c-Si, Sb(Si)–N(i) pair, net spin 0 μB at charge +2 and 1 μB at charge +1 / HISS (remark: other motions may carry the capture; such barriers missed their lab check, and real ones can be far lower) / Eb (Marcus), electron capture, q = +2 1.48 eV